First-principles data

cubic ScMgCuAu [F$\bar{4}$3m]
functional: r²SCAN
N_3d(E$_{F}$) of Sc in states/(eV·Sc atom): 1.08
N_3d(E$_{F}$) of Cu in states/(eV·Cu atom): 0.10
N_5d(E$_{F}$) of Au in states/(eV·Au atom): 0.073